Simulation summary

Task: estimate the r2SCAN+rVV10 result for acetylacetone (enol) adsorbed on fluorinated rutile SnO2(110), with 4.7 terminal F and 4.7 bridging F per nm² (undissociated, 0.78 molecules/nm²).
Answer: closest bonding distance of adsorbate O to surface Sn 2.23 Å, maximum change in O–H bond length upon adsorption -0.058 Å, maximum change in C–O bond length upon adsorption 0.025 Å and largest change in C-C bond length on adsorption -0.019 Å